Simulation summary

formula, space group, case, functional, surface energy σ [J/m²]
(010)-oriented SrCa3Sn2 surface, No. 26, "outermost layer Sr, subsurface Sn", r2SCAN meta-GGA, 0.68
(112)-oriented Hf2ON2 surface, No. 139, "outermost layer Hf, subsurface ON2", r2SCAN meta-GGA, 1.85
(110)-oriented PtSnTe surface, No. 198, "outermost layer a half layer of Sn, subsurface Pt2SnTe", r2SCAN meta-GGA, 1.02
C12H16CuN4O4, P21/c, "(010) surface, ending in half a plane of H over H, H, H, O, CO, C, C2H3, C, N, CuC2H2N2, N, C, C2H3, C, CO, O, H, H, H, 2 H and H", r2SCAN+rVV10, 0.17
(311)-oriented Sr2AlSbO6 surface, No. 225, "outermost layer a half layer of Sb, subsurface SrO3", r2SCAN meta-GGA, 1.45
(100)-oriented SrAuSn2 surface, No. 63, "outermost layer SrAuSn2, subsurface SrAuSn2", r2SCAN meta-GGA, 0.64
(101)-oriented W2C surface, No. 58, "outermost layer W, subsurface C", r2SCAN meta-GGA, 2.46
(001)-oriented B19 TiAu martensite surface, -, "outermost layer Au, subsurface Ti", r2SCAN meta-GGA, 1.58
NdN, Fm-3m, "(311) surface, ending in half a plane of Nd over N", r2SCAN meta-GGA, 1.38
(110)-oriented rock salt YTe surface, No. 225, "outermost layer a half layer of YTe, subsurface YTe", r2SCAN+rVV10, 0.82
(010)-oriented ScNiGa2 surface, No. 63, "outermost layer Sc, subsurface 2 Ga", r2SCAN meta-GGA, 1.46
(01-12)-oriented MgSn(BO3)2 surface, No. 148, "outermost layer a half layer of O, subsurface a half layer of B2O2, a half layer of O and MgSn", r2SCAN meta-GGA, 1.11